Simulation summary

1. gas-phase reaction ReCp(CO)3 → ReCp(CO)2 + CO: PBE0-D3(BJ) Re-C bond distance to the departing ligand in the reactant complex 1.908 Å, Σ(Wiberg-Mayer bond orders) to the leaving ligand 1.14, relaxed bond force constant k_relaxed for the bond that dissociates 394 N/m, Bader charge of the leaving ligand in the reactant -0.31 e, unrelaxed electronic dissociation energy 337 kJ mol⁻¹